[PET-OMATPES, in a cluster expansion on structures that the potential relaxed and DFT didn't] B-site ordered inverse spinel NiFe2O4 in P4_122, pair: Fe Ni: E_ord (MLIP-CE) = 38 meV atom⁻¹